PBE run on Ru₂IrCuAl₄ in Pmmm, +2.25% biaxial strain in the (100) plane, other dimensions held (remark: doubtful) finished: E_strained − E_unstrained = 16.28 meV per atom
SevenNet-0+D3(BJ) (machine-learned potential) run on Ga3Al3N2P4 in Cm, -0.8% biaxial strain in the (010) plane finished: E_strained − E_unstrained = 0.938 meV per atom, mean in-plane stress (negative in compression) = -1.078 GPa